Calculated properties

| formula | space group | case | theory | remark | result |
|---|---|---|---|---|---|
| Cd2BeSeTe2 (010) surface | Imm2, #44 | d_slab = 6.4 Å | r²SCAN | - | valence band maximum below the vacuum level 5.16 eV |
| TiCoPtAl | I-4m2 | - | r²SCAN+SOC | doubtful: the average over energy may be far from the value at the Fermi level itself, and can even change the other way | electronic density of states near the Fermi level (within about 0.4 eV) 0.515 states/eV per atom |